Computed values

Task: estimate the r2SCAN+rVV10 result for K$_3$Bi$_2$PuTe$_6$ in C2/m.
Answer: minimum Bi–Te interatomic distance 3.15 angstrom, minimum Pu–Te interatomic distance 3.16 angstrom and minimum K–Te interatomic distance 3.49 angstrom

Task: estimate the r2SCAN result for NaLiPbO3 in C2/m.
Answer: minimum Li–O interatomic distance 2.12 angstrom, minimum Pb–O interatomic distance 2.18 angstrom and minimum Na–O interatomic distance 2.36 angstrom